First-principles data

When Cu$_5$CoY$_6$ (space group Immm, no. 71) is calculated with MACE-MPA-0 (machine-learned potential) (remark: without LO-TO splitting), the top optical phonon is 143 cm⁻¹. We ran vdW-DF-cx on Bi$_2$Sn$_4$P (space group R$\bar{3}$m, no. 166) (remark: without LO-TO splitting) and found that its top optical phonon is 182 cm⁻¹. When ZnCd$_2$SeTe$_2$ (space group I$\bar{4}$m2, no. 119) is calculated with PET-MAD-S 1.6 (machine-learned potential) (remark: without LO-TO splitting), the top optical phonon is 188 cm⁻¹. We ran GGA-PBEsol on Ti$_2$NbHfC$_4$ (space group Cm, no. 8) (remark: without LO-TO splitting) and found that its top optical phonon is 735 cm⁻¹.